Calculated properties

- C6H4O4S2 (space group P1): r2SCAN+D4 energy above the lowest-energy combination of other phases 189 meV/atom
- RbVWBr6 (space group P3m1): r2SCAN+U+rVV10 energy above the lowest-energy combination of other phases 24 meV/atom
- FeAsO4 (space group I4_1md): r2SCAN+U energy above the lowest-energy combination of other phases 61 meV/atom
- Cs2AgCuF6 (space group P4_2/mnm): r2SCAN energy above the lowest-energy combination of other phases 13 meV/atom
- KZnSb (space group P6_3/mmc): PBE energy above the lowest-energy combination of other phases -93 meV/atom
- Mn11Fe8CoB19 (space group P1): r2SCAN energy above the lowest-energy combination of other phases 37 meV/atom, density of states at the Fermi energy 0.39 per eV per atom
- ThHfTe5 (space group P2_1/m): r2SCAN+rVV10 energy above the lowest-energy combination of other phases 19 meV/atom
- Na7Mn2Cl8F3 (space group R-3m): r2SCAN+U energy above the lowest-energy combination of other phases 57 meV/atom
- CoFe3O6 (space group Cm): r2SCAN+U energy above the lowest-energy combination of other phases 83 meV/atom
- Hf5Ir11Pd2Pt2 (space group P4/mmm): r2SCAN energy above the lowest-energy combination of other phases -2 meV/atom
- Fe2Hf5O13 (space group P2/m): PBE energy above the lowest-energy combination of other phases 33 meV/atom
- Co2VO4 (space group I4_1/amd): r2SCAN+U energy above the lowest-energy combination of other phases 47 meV/atom
- B2O3 (space group Cc): r2SCAN energy above the lowest-energy combination of other phases 26 meV/atom
- Li6Zn5O8 (space group P1): r2SCAN energy above the lowest-energy combination of other phases 47 meV/atom
- CoOsTaO6 (space group P4_2nm): r2SCAN energy above the lowest-energy combination of other phases 32 meV/atom
- YRhPtSi2 (space group P4/nmm): r2SCAN energy above the lowest-energy combination of other phases -12 meV/atom, density of states at the Fermi energy 0.30 per eV per atom
- Be2MnO4 (space group C2/m): r2SCAN+U energy above the lowest-energy combination of other phases 41 meV/atom
- MnTcF6 (space group P4_2nm): r2SCAN energy above the lowest-energy combination of other phases 39 meV/atom
- Mn6Fe3Ga (space group I4_1md): r2SCAN energy above the lowest-energy combination of other phases 70 meV/atom, density of states at the Fermi energy 0.54 per eV per atom
- KCuH2 (space group C2/c): r2SCAN energy above the lowest-energy combination of other phases -31 meV/atom
- Rb3HgF5 (space group C2/c): r2SCAN+rVV10 energy above the lowest-energy combination of other phases 52 meV/atom
- CuNiO2 (space group I4_1/amd): r2SCAN energy above the lowest-energy combination of other phases 29 meV/atom
- Li11Co2N7 (space group P1): r2SCAN energy above the lowest-energy combination of other phases 58 meV/atom
- PaNTe (space group P4/nmm): PBE energy above the lowest-energy combination of other phases -246 meV/atom
- KMnFeO4 (space group P1): r2SCAN+U energy above the lowest-energy combination of other phases -11 meV/atom
- TaO2 (space group P2_1/c): r2SCAN energy above the lowest-energy combination of other phases 80 meV/atom, cohesive energy of the solid 7.32 eV/atom
- BaGdMoO4 (space group Cmcm): r2SCAN+U energy above the lowest-energy combination of other phases 28 meV/atom
- Ni3V2S6 (space group P-31m): r2SCAN energy above the lowest-energy combination of other phases 36 meV/atom, density of states at the Fermi energy 0.13 per eV per atom
- K2Sn2O3 (space group I213): PBE energy above the lowest-energy combination of other phases -58 meV/atom
- CsPbO(CO3) (space group P1): r2SCAN energy above the lowest-energy combination of other phases 52 meV/atom
- Ta4V8H5 (space group P-6m2): r2SCAN energy above the lowest-energy combination of other phases 52 meV/atom, cohesive energy of the solid 4.90 eV/atom, density of states at the Fermi energy 0.46 per eV per atom
- YHfNbO6 (space group P-1): r2SCAN energy above the lowest-energy combination of other phases 30 meV/atom